crystal & symmetry & system & theory & result \\
\hline
rhombohedral AuSn$_{4}$Sb & R$\bar{3}$m, No. 166 & - & PET-OMat-S (machine-learned potential) & average volume per atom 29 A^3/atom \\
tetragonal W$_{2}$IrCo & P4/mmm, No. 123 & - & DFT-PBEsol & average volume per atom 14 A^3/atom \\
orthorhombic Hf$_{3}$Zr$_{3}$Ru$_{4}$Ir$_{2}$ & Pmma, No. 51 & superlattice with a 2 + 2 repeat & DFT-r2SCAN & average distance d$_{avg}$ from Zr to the 8 nearest atoms 2.851 angstrom \\
tetragonal B$_{2}$AsP & P$\bar{4}$m2, No. 115 & superlattice with a 2 + 2 repeat & MACE-MPA-0 (machine-learned potential) & average volume per atom 13 A^3/atom \\
orthorhombic indium(II) selenide (InSe) & Pnnm, No. 58 & - & DFT-r2SCAN & average volume per atom 28 A^3/atom \\
hexagonal TaPt$_{3}$ & P$\bar{6}$m2, No. 187 & - & r2SCAN+SOC & formation energy per atom -0.3 eV atom⁻¹ \\
CsKCAs2 & Cm & 1 + 1 superlattice & DFT-r2SCAN & formation energy per atom -0.1 eV atom⁻¹ \\
tetragonal BaGa$_{3}$Ge & I4mm, No. 107 & - & PET-MAD-S 1.6 (machine-learned potential) & average volume per atom 23 A^3/atom \\